DFT results

| Formula | System | Theory | Remark | Result |
|---|---|---|---|---|
| bimolecular oxidative-addition reaction between Co(CH2CHCH2)(CO)2(g) and NH3(g) producing CoH(CH2CHCH2)(NH2)(CO)2(g) | - | transition-state theory with Eckart tunneling on PW6B95-D3(BJ)//ωB97X-D3(BJ) | the same calculation in ωB97M-V missed its lab check on rates; may be far slower at low pressure | log₁₀ of the rate coefficient in cm³ molecule⁻¹ s⁻¹ at 100 °C in the high-pressure limit -35.8; log₁₀ of the rate coefficient in cm³ molecule⁻¹ s⁻¹ at 200 °C in the high-pressure limit -31.1; log₁₀ of the rate coefficient in cm³ molecule⁻¹ s⁻¹ at 300 °C in the high-pressure limit -28.0; log₁₀ of the rate coefficient in cm³ molecule⁻¹ s⁻¹ at 400 °C in the high-pressure limit -25.8 |
| gas-phase reaction WCl5 + cyclo[NHSiH2NHSiH2] → W(NHSiH2NHSiH2Cl)Cl4 | second reactant: a molecular model of a silazane ring of two Si; surface modeled: silicon nitride | transition-state theory with Eckart tunneling on r2SCAN-D4//ωB97X-D3(BJ) | not checked against measurements; a structure keeps a stray imaginary mode; overstated, as the saddle lies below the reactants; strong spin-orbit coupling is left out | log₁₀ of the rate coefficient in cm³ molecule⁻¹ s⁻¹ at 100 °C in the high-pressure limit -9.6; log₁₀ of the rate coefficient in cm³ molecule⁻¹ s⁻¹ at 200 °C in the high-pressure limit -10.0; log₁₀ of the rate coefficient in cm³ molecule⁻¹ s⁻¹ at 300 °C in the high-pressure limit -10.7; log₁₀ of the rate coefficient in cm³ molecule⁻¹ s⁻¹ at 400 °C in the high-pressure limit -11.4 |
| the gas-phase oxygen transfer MoO2Cl2 + CO → MoOCl2 + CO2 | - | transition-state theory with Eckart tunneling on PBE0-D3(BJ)//ωB97X-D3(BJ) | the same calculation in ωB97M-V missed its lab check on rates; needs a change of spin, so may be far slower | log10 k (k in cm³ molecule⁻¹ s⁻¹, 100 °C, singlet path, high-pressure limit) -27.9; log10 k (k in cm³ molecule⁻¹ s⁻¹, 200 °C, singlet path, high-pressure limit) -24.9; log10 k (k in cm³ molecule⁻¹ s⁻¹, 300 °C, singlet path, high-pressure limit) -22.8; log10 k (k in cm³ molecule⁻¹ s⁻¹, 400 °C, singlet path, high-pressure limit) -21.4 |
| gas-phase abstraction from MoO2I2 by SiCl3 to form MoO2I and SiCl3I | - | transition-state theory with Eckart tunneling on PW6B95-D3(BJ)//ωB97X-D3(BJ) | not checked against measurements; part of the path wasn't followed, so the barrier may be higher; overstated, as the saddle lies below the reactants | log₁₀ of the rate coefficient in cm³ molecule⁻¹ s⁻¹ at 100 °C in the high-pressure limit -13.4; log₁₀ of the rate coefficient in cm³ molecule⁻¹ s⁻¹ at 200 °C in the high-pressure limit -13.8; log₁₀ of the rate coefficient in cm³ molecule⁻¹ s⁻¹ at 300 °C in the high-pressure limit -14.0; log₁₀ of the rate coefficient in cm³ molecule⁻¹ s⁻¹ at 400 °C in the high-pressure limit -14.2 |
| gas-phase conversion of SiH(CH3)3 to SiHI(CH3)2 via protonolysis by HI with release of CH4 | - | transition-state theory with Eckart tunneling on PW6B95-D3(BJ)//ωB97X-D3(BJ) | the same calculation in ωB97M-V missed its lab check on rates | log₁₀ of the rate coefficient in cm³ molecule⁻¹ s⁻¹ at 100 °C in the high-pressure limit -31.7; log₁₀ of the rate coefficient in cm³ molecule⁻¹ s⁻¹ at 200 °C in the high-pressure limit -27.7; log₁₀ of the rate coefficient in cm³ molecule⁻¹ s⁻¹ at 300 °C in the high-pressure limit -25.1; log₁₀ of the rate coefficient in cm³ molecule⁻¹ s⁻¹ at 400 °C in the high-pressure limit -23.3 |
| gas-phase formation of WCl5I and SiH2ClI from WCl6 and SiH2I2 via ligand exchange | - | transition-state theory with Eckart tunneling on ωB97M-V//ωB97X-D3(BJ) | not checked against measurements | log₁₀ of the rate coefficient in cm³ molecule⁻¹ s⁻¹ at 100 °C in the high-pressure limit -34.6; log₁₀ of the rate coefficient in cm³ molecule⁻¹ s⁻¹ at 200 °C in the high-pressure limit -30.5; log₁₀ of the rate coefficient in cm³ molecule⁻¹ s⁻¹ at 300 °C in the high-pressure limit -27.8; log₁₀ of the rate coefficient in cm³ molecule⁻¹ s⁻¹ at 400 °C in the high-pressure limit -25.8 |
| the gas-phase protolysis SiHCl3 + (CH3)2NNH2 → SiHCl2NHN(CH3)2 + HCl | - | transition-state theory with Eckart tunneling on r2SCAN-D4//ωB97X-D3(BJ) | the same calculation in ωB97M-V missed its lab check on rates | log₁₀ of the rate coefficient in cm³ molecule⁻¹ s⁻¹ at 100 °C in the high-pressure limit -21.5; log₁₀ of the rate coefficient in cm³ molecule⁻¹ s⁻¹ at 200 °C in the high-pressure limit -20.2; log₁₀ of the rate coefficient in cm³ molecule⁻¹ s⁻¹ at 300 °C in the high-pressure limit -19.4; log₁₀ of the rate coefficient in cm³ molecule⁻¹ s⁻¹ at 400 °C in the high-pressure limit -18.7 |
| gas-phase reaction WCl5 + Si(OH)(CH3)(OSiH3)2 → W(OSi(CH3)(OSiH3)2)Cl4 + HCl | second reactant: a molecular model of a silanol beside a methyl; surface modeled: a low-k organosilicate | transition-state theory with Eckart tunneling on PBE0-D3(BJ)//ωB97X-D3(BJ) | not checked against measurements; overstated, as the saddle lies below the reactants; strong spin-orbit coupling is left out | log₁₀ of the rate coefficient in cm³ molecule⁻¹ s⁻¹ at 100 °C in the high-pressure limit -13.8; log₁₀ of the rate coefficient in cm³ molecule⁻¹ s⁻¹ at 200 °C in the high-pressure limit -14.4; log₁₀ of the rate coefficient in cm³ molecule⁻¹ s⁻¹ at 300 °C in the high-pressure limit -14.8; log₁₀ of the rate coefficient in cm³ molecule⁻¹ s⁻¹ at 400 °C in the high-pressure limit -15.0 |
| bimolecular oxidative-addition reaction between CuCl(g) and N2H4(g) producing Cu(NH2)2Cl(g) | - | transition-state theory with Eckart tunneling on ωB97M-V//ωB97X-D3(BJ) | this method missed its lab check on rates; spin-contaminated; may be far slower at low pressure; the pair may be trapped as a complex | log₁₀ of the rate coefficient in cm³ molecule⁻¹ s⁻¹ at 100 °C in the high-pressure limit -16.5; log₁₀ of the rate coefficient in cm³ molecule⁻¹ s⁻¹ at 200 °C in the high-pressure limit -15.9; log₁₀ of the rate coefficient in cm³ molecule⁻¹ s⁻¹ at 300 °C in the high-pressure limit -15.4; log₁₀ of the rate coefficient in cm³ molecule⁻¹ s⁻¹ at 400 °C in the high-pressure limit -15.0 |
| gas-phase formation of CH3Si(CH3)2SiH3 and SiH3CH3 from Si(CH3)4 and Si2H6 by silylation | - | transition-state theory with Eckart tunneling on PW6B95-D3(BJ)//ωB97X-D3(BJ) | not checked against measurements | log₁₀ of the rate coefficient in cm³ molecule⁻¹ s⁻¹ at 100 °C in the high-pressure limit -61.5; log₁₀ of the rate coefficient in cm³ molecule⁻¹ s⁻¹ at 200 °C in the high-pressure limit -51.6; log₁₀ of the rate coefficient in cm³ molecule⁻¹ s⁻¹ at 300 °C in the high-pressure limit -45.1; log₁₀ of the rate coefficient in cm³ molecule⁻¹ s⁻¹ at 400 °C in the high-pressure limit -40.5 |
| gas-phase abstraction from ZrCl4 by CH3 to form ZrCl3 and CH3Cl | - | transition-state theory with Eckart tunneling on PW6B95-D3(BJ)//ωB97X-D3(BJ) | not checked against measurements | log₁₀ of the rate coefficient in cm³ molecule⁻¹ s⁻¹ at 100 °C in the high-pressure limit -25.5; log₁₀ of the rate coefficient in cm³ molecule⁻¹ s⁻¹ at 200 °C in the high-pressure limit -22.0; log₁₀ of the rate coefficient in cm³ molecule⁻¹ s⁻¹ at 300 °C in the high-pressure limit -20.0; log₁₀ of the rate coefficient in cm³ molecule⁻¹ s⁻¹ at 400 °C in the high-pressure limit -18.7 |
| gas-phase formation of TiClF3 and BCl2F from TiF4 and BCl3 via ligand exchange | - | transition-state theory with Eckart tunneling on PBE0-D3(BJ)//ωB97X-D3(BJ) | not checked against measurements; part of the path wasn't followed, so the barrier may be higher | log₁₀ of the rate coefficient in cm³ molecule⁻¹ s⁻¹ at 100 °C in the high-pressure limit -16.7; log₁₀ of the rate coefficient in cm³ molecule⁻¹ s⁻¹ at 200 °C in the high-pressure limit -16.0; log₁₀ of the rate coefficient in cm³ molecule⁻¹ s⁻¹ at 300 °C in the high-pressure limit -15.6; log₁₀ of the rate coefficient in cm³ molecule⁻¹ s⁻¹ at 400 °C in the high-pressure limit -15.2 |
| gas-phase formation of AlH(CH3)Cl and SiHCl2CH3 from Al(CH3)2Cl and SiH2Cl2 via ligand exchange | - | transition-state theory with Eckart tunneling on PW6B95-D3(BJ)//ωB97X-D3(BJ) | not checked against measurements | log₁₀ of the rate coefficient in cm³ molecule⁻¹ s⁻¹ at 100 °C in the high-pressure limit -26.1; log₁₀ of the rate coefficient in cm³ molecule⁻¹ s⁻¹ at 200 °C in the high-pressure limit -23.9; log₁₀ of the rate coefficient in cm³ molecule⁻¹ s⁻¹ at 300 °C in the high-pressure limit -22.5; log₁₀ of the rate coefficient in cm³ molecule⁻¹ s⁻¹ at 400 °C in the high-pressure limit -21.4 |
| formation of Cu(CH3N(CH3)CHCH(CH3)O)(dmap) and H2 from Cu(dmap)2 and atomic hydrogen by gas-phase abstraction | dmap: 1-dimethylamino-2-propoxide | transition-state theory with Eckart tunneling on r2SCAN-D4//ωB97X-D3(BJ) | not checked against measurements | log₁₀ of the rate coefficient in cm³ molecule⁻¹ s⁻¹ at 100 °C in the high-pressure limit -8.7; log₁₀ of the rate coefficient in cm³ molecule⁻¹ s⁻¹ at 200 °C in the high-pressure limit -8.7; log₁₀ of the rate coefficient in cm³ molecule⁻¹ s⁻¹ at 300 °C in the high-pressure limit -8.8; log₁₀ of the rate coefficient in cm³ molecule⁻¹ s⁻¹ at 400 °C in the high-pressure limit -8.9 |
| gas-phase reaction Si(CH3)2(N(CH3)2)2 + Si(OH)2(OSiH3)2 → Si(CH3)2(N(CH3)2)(OSi(OH)(OSiH3)2) + HN(CH3)2 | second reactant: a molecular model of a geminal silanol; surface modeled: silica | transition-state theory with Eckart tunneling on r2SCAN-D4//ωB97X-D3(BJ) | not checked against measurements; part of the path wasn't followed, so the barrier may be higher | log₁₀ of the rate coefficient in cm³ molecule⁻¹ s⁻¹ at 100 °C in the high-pressure limit -21.7; log₁₀ of the rate coefficient in cm³ molecule⁻¹ s⁻¹ at 200 °C in the high-pressure limit -20.9; log₁₀ of the rate coefficient in cm³ molecule⁻¹ s⁻¹ at 300 °C in the high-pressure limit -20.4; log₁₀ of the rate coefficient in cm³ molecule⁻¹ s⁻¹ at 400 °C in the high-pressure limit -20.0 |
| addition reaction RuOF4 + HCl → Ru(OH)ClF4 in the gas phase | - | transition-state theory with Eckart tunneling on r2SCAN-D4//ωB97X-D3(BJ) | not checked against measurements; spin-contaminated; needs a change of spin, so may be far slower; may be far slower at low pressure | decadic logarithm of the infinite-pressure rate coefficient in cm³ s⁻¹ molecule⁻¹ for the triplet route at 100 °C -23.2; decadic logarithm of the infinite-pressure rate coefficient in cm³ s⁻¹ molecule⁻¹ for the triplet route at 200 °C -20.8; decadic logarithm of the infinite-pressure rate coefficient in cm³ s⁻¹ molecule⁻¹ for the triplet route at 300 °C -19.2; decadic logarithm of the infinite-pressure rate coefficient in cm³ s⁻¹ molecule⁻¹ for the triplet route at 400 °C -18.1 |
| gas-phase formation of TaH(CH3)2Cl2 and CH3SiH2SiH3 from Ta(CH3)3Cl2 and Si2H6 via ligand exchange | - | transition-state theory with Eckart tunneling on PBE0-D3(BJ)//ωB97X-D3(BJ) | not checked against measurements | log₁₀ of the rate coefficient in cm³ molecule⁻¹ s⁻¹ at 100 °C in the high-pressure limit -30.1; log₁₀ of the rate coefficient in cm³ molecule⁻¹ s⁻¹ at 200 °C in the high-pressure limit -26.9; log₁₀ of the rate coefficient in cm³ molecule⁻¹ s⁻¹ at 300 °C in the high-pressure limit -24.8; log₁₀ of the rate coefficient in cm³ molecule⁻¹ s⁻¹ at 400 °C in the high-pressure limit -23.3 |
| bimolecular oxidative-addition reaction between Ni(PF3)3(g) and NH3(g) producing NiH(NH2)(PF3)3(g) | - | transition-state theory with Eckart tunneling on PBE0-D3(BJ)//ωB97X-D3(BJ) | the same calculation in ωB97M-V missed its lab check on rates; needs a change of spin, so may be far slower; may be far slower at low pressure; a path in another spin may be far faster | decadic logarithm of the infinite-pressure rate coefficient in cm³ s⁻¹ molecule⁻¹ for the triplet route at 100 °C -47.5; decadic logarithm of the infinite-pressure rate coefficient in cm³ s⁻¹ molecule⁻¹ for the triplet route at 200 °C -40.2; decadic logarithm of the infinite-pressure rate coefficient in cm³ s⁻¹ molecule⁻¹ for the triplet route at 300 °C -35.3; decadic logarithm of the infinite-pressure rate coefficient in cm³ s⁻¹ molecule⁻¹ for the triplet route at 400 °C -31.8 |
| gas-phase reaction NH3 + SiCl(OSiH3)3 → HCl + Si(NH2)(OSiH3)3 | second reactant: a molecular model of a chloride; surface modeled: silica | transition-state theory with Eckart tunneling on PBE0-D3(BJ)//ωB97X-D3(BJ) | not checked against measurements | log₁₀ of the rate coefficient in cm³ molecule⁻¹ s⁻¹ at 100 °C in the high-pressure limit -20.2; log₁₀ of the rate coefficient in cm³ molecule⁻¹ s⁻¹ at 200 °C in the high-pressure limit -19.0; log₁₀ of the rate coefficient in cm³ molecule⁻¹ s⁻¹ at 300 °C in the high-pressure limit -18.2; log₁₀ of the rate coefficient in cm³ molecule⁻¹ s⁻¹ at 400 °C in the high-pressure limit -17.7 |
| gas-phase protolytic ligand exchange between NbCl5 and (CH3)3CNH2 forming Nb((CH3)3CNH)Cl4 and HCl | - | transition-state theory with Eckart tunneling on r2SCAN-D4//ωB97X-D3(BJ) | the same calculation in ωB97M-V missed its lab check on rates | log₁₀ of the rate coefficient in cm³ molecule⁻¹ s⁻¹ at 100 °C in the high-pressure limit -19.2; log₁₀ of the rate coefficient in cm³ molecule⁻¹ s⁻¹ at 200 °C in the high-pressure limit -18.3; log₁₀ of the rate coefficient in cm³ molecule⁻¹ s⁻¹ at 300 °C in the high-pressure limit -17.7; log₁₀ of the rate coefficient in cm³ molecule⁻¹ s⁻¹ at 400 °C in the high-pressure limit -17.3 |
| gas-phase protolysis MoH2Cp2 + CH3OH → MoH2(CH3O)Cp + CpH | - | transition-state theory with Eckart tunneling on ωB97M-V//ωB97X-D3(BJ) | this method missed its lab check on rates | log₁₀ of the rate coefficient in cm³ molecule⁻¹ s⁻¹ at 100 °C in the high-pressure limit -38.7; log₁₀ of the rate coefficient in cm³ molecule⁻¹ s⁻¹ at 200 °C in the high-pressure limit -33.7; log₁₀ of the rate coefficient in cm³ molecule⁻¹ s⁻¹ at 300 °C in the high-pressure limit -30.3; log₁₀ of the rate coefficient in cm³ molecule⁻¹ s⁻¹ at 400 °C in the high-pressure limit -27.9 |
| gas-phase formation of Hf(SiH3)I3 and HI from HfI4 and SiH4 by silylation | - | transition-state theory with Eckart tunneling on ωB97M-V//ωB97X-D3(BJ) | not checked against measurements | log₁₀ of the rate coefficient in cm³ molecule⁻¹ s⁻¹ at 100 °C in the high-pressure limit -40.2; log₁₀ of the rate coefficient in cm³ molecule⁻¹ s⁻¹ at 200 °C in the high-pressure limit -34.2; log₁₀ of the rate coefficient in cm³ molecule⁻¹ s⁻¹ at 300 °C in the high-pressure limit -30.3; log₁₀ of the rate coefficient in cm³ molecule⁻¹ s⁻¹ at 400 °C in the high-pressure limit -27.4 |
| bimolecular oxidative-addition reaction between RhCl3(g) and SiH4(g) producing RhH(SiH3)Cl3(g) | - | transition-state theory with Eckart tunneling on ωB97M-V//ωB97X-D3(BJ) | this method missed its lab check on rates; a ground state's spin is unsure; overstated, as the saddle lies below the reactants; may be far slower at low pressure | log₁₀ of the rate coefficient in cm³ molecule⁻¹ s⁻¹ at 100 °C in the high-pressure limit -9.4; log₁₀ of the rate coefficient in cm³ molecule⁻¹ s⁻¹ at 200 °C in the high-pressure limit -9.7; log₁₀ of the rate coefficient in cm³ molecule⁻¹ s⁻¹ at 300 °C in the high-pressure limit -10.1; log₁₀ of the rate coefficient in cm³ molecule⁻¹ s⁻¹ at 400 °C in the high-pressure limit -10.5 |
| the gas-phase reaction Hf(CH3O)(MeCp)2(CH3) + cyclo[NHSiH2NHSiH2] → Hf(NHSiH2NHSiH2CH3)(CH3O)(MeCp)2 | second reactant: a molecular model of a silazane ring of two Si; surface modeled: silicon nitride | transition-state theory with Eckart tunneling on PW6B95-D3(BJ)//ωB97X-D3(BJ) | not checked against measurements; a structure keeps a stray imaginary mode | log₁₀ of the rate coefficient in cm³ molecule⁻¹ s⁻¹ at 100 °C in the high-pressure limit -24.5; log₁₀ of the rate coefficient in cm³ molecule⁻¹ s⁻¹ at 200 °C in the high-pressure limit -22.9; log₁₀ of the rate coefficient in cm³ molecule⁻¹ s⁻¹ at 300 °C in the high-pressure limit -21.8; log₁₀ of the rate coefficient in cm³ molecule⁻¹ s⁻¹ at 400 °C in the high-pressure limit -21.0 |